Computed values

crystal & system & theory & remark & result \\
\hline
the aqueous cleavage of the Si-N bond of Si(NH2)F2-NH2 (a cluster model of silicon nitride) by water (helped by H3PO4) & 3 further explicit waters, etchant at 1 mol/L, associative path & PBE0-D3(BJ)/SMD//B3LYP-D4 & this method missed its lab check & Gibbs energy of the first intermediate relative to the separated reactants (adduct, 25 °C) -28.6 kJ/mol \\
the aqueous cleavage of the Ge-O bond of Ge(OH)2F-OSiH3 (a cluster model of SiGe's oxide) by OH⁻ & 3 further explicit waters, etchant at 1 mol/L, associative path & ωB97M-V/C-PCM//B3LYP-D4 & this method missed its lab check & Gibbs energy of the first intermediate relative to the separated reactants (adduct, 25 °C) -13.9 kJ/mol; Gibbs energy of the second transition state relative to the separated reactants (H transfer, 25 °C) -5.8 kJ/mol; Gibbs energy of the second intermediate relative to the separated reactants (adduct, 25 °C) -10.3 kJ/mol; Gibbs energy of the third intermediate relative to the separated reactants (adduct, 25 °C) -73.9 kJ/mol; Gibbs energy of the fourth transition state relative to the separated reactants (Ge-O breaks, 25 °C) -22.0 kJ/mol \\
the aqueous cleavage of the Si-H bond of SiF3-H by OH⁻ with N(CH3)4⁺ & 3 further explicit waters, etchant at 1 mol/L, its parts already together, associative path & r2SCAN-D4/SMD//B3LYP-D4 & this method missed its lab check & Gibbs energy of the first intermediate relative to the separated reactants (adduct, 25 °C) -79.0 kJ/mol; Gibbs energy of the second intermediate relative to the separated reactants (adduct, 25 °C) -46.8 kJ/mol; Gibbs energy of the third transition state relative to the separated reactants (Si-H breaks and 3 H transfers, 25 °C) 2.1 kJ/mol; Gibbs energy of the product complex relative to the separated reactants (25 °C) -162.5 kJ/mol \\
aqueous VO(OH)2-OVO(OH)2 + HF2⁻ reaction (V–O cleavage, V2O5 cluster model) & 3 further explicit waters, etchant at 1 mol/L, a path on which the metal first binds the new group & PBE0-D3(BJ)/SMD//B3LYP-D4 & this method missed its lab check; includes the metal's uptake of water; the metal may hold too few waters; forms with a further bridge, which can be much lower, were left out & Gibbs energy of the first intermediate relative to the separated reactants (with the bond whole and a new group other than water on the metal, 25 °C) -24.3 kJ/mol; Gibbs energy of the second intermediate relative to the separated reactants (with the bond whole and a new group other than water on the metal, 25 °C) -6.3 kJ/mol; Gibbs energy of the third intermediate relative to the separated reactants (with the bond whole and a new group other than water on the metal, 25 °C) 9.4 kJ/mol \\